[DFT-HSE06] polar orthorhombic (Pca21) HfO₂ with N on 1.56% of the anion sites and H on 1.56% of the anion sites, zero stress, Hf₃₂O₆₂NH supercell, single domain, axis 1 ∥ long axis, axis 3 ∥ P (fluorite reference) (remark: not checked against measurements): piezoelectric constant d33 = -1.2 pm/V, piezoelectric constant d31 = -3.6 pm/V, piezoelectric constant d32 = -1.6 pm/V, piezoelectric constant d15 = -3.1 pm/V, piezoelectric constant d24 = 5.3 pm/V, piezoelectric constant d33,f of a clamped film (along c) = -2.64 pm/V